Calculations on tetragonal (P42/nmc) Hf0.5Zr0.5O2 doped with 12.5 at.% Ce (cation basis) (stress-free, one quasi-random Hf14Zr14Ce4O64 cell) with r2SCAN+rVV10 yield a density ρ of 8.160 g/cm3 and an effective frequency of the polar lattice vibrations of 183 1/cm.